First-principles data

L21 TiFe2Sn was studied in LDA, where its lowest optical phonon at the zone centre (negative if imaginary) equals 238.5 cm⁻¹.